Calculations on triclinic C6H6In2F2Se4 (P-1, No. 2) (under 1 GPa pressure) with r2SCAN+D3(BJ)-ATM+SOC (remark: doubtful) yield a hole eff. mass (directional harmonic avg.) of 2.391 m_0.

With rVV10, we obtain for monoclinic C2H6Zn (P21/c, No. 14) (remark: doubtful) a hole eff. mass (directional harmonic avg.) of 2.618 m_0.

Calculations on thortveitite-type magnesium diarsenate (+2% [010] uniaxial strain, lateral dimensions fixed) with r2SCAN yield a hole eff. mass (directional harmonic avg.) of 1.454 m_0, a median energy of optical transitions of 11.05 eV, an E_strain of 2.166 meV atom⁻¹ and an axial stress under uniaxial loading (tensile positive) of 3.362 GPa.

Calculations on triclinic C4H8N2O2Se (P-1, No. 2) (+3% [010] uniaxial strain, lateral dimensions fixed) with LDA yield a hole eff. mass (directional harmonic avg.) of 4.270 m_0.

Calculations on PbMgSeTe (Pmn21) with LMBJ yield a hole eff. mass (directional harmonic avg.) of 0.982 m_0.

With HLE16, we obtain for W3S2Se4 (P3m1) (+1.5% uniaxial strain along [11-20]) a hole eff. mass (directional harmonic avg.) of 0.805 m_0.

Calculations on Cu2Bi2O2SSe (P4mm) with rev-vdW-DF2 yield a hole eff. mass (directional harmonic avg.) of 0.601 m_0.

With mBEEF, we obtain for monoclinic SrGe2I6 (C2/m, No. 12) (biaxially strained by -1% in the (001) plane) (remark: doubtful) a hole eff. mass (directional harmonic avg.) of 1.152 m_0.

With AM05, we obtain for monoclinic K5BiO5 (C2/m, No. 12) (remark: doubtful) a hole eff. mass (directional harmonic avg.) of 6.189 m_0.

With r2SCAN+D3(BJ), we obtain for monoclinic In5BiS9 (Cm, No. 8) (remark: doubtful) a hole eff. mass (directional harmonic avg.) of 1.287 m_0.

With r2SCAN, we obtain for rhombohedral BaCaBiBr (R-3m, No. 166) (-3% [1-100] uniaxial strain) a hole eff. mass (directional harmonic avg.) of 1.235 m_0, an E_strain of 3.446 meV atom⁻¹ and an axial stress under uniaxial loading (tensile positive) of -0.875 GPa.

Calculations on monoclinic Al2SeSCl2 (Pm, No. 6) (+2.4% [010] uniaxial strain) with TASK yield a hole eff. mass (directional harmonic avg.) of 2.089 m_0 and a median energy of optical transitions of 9.641 eV.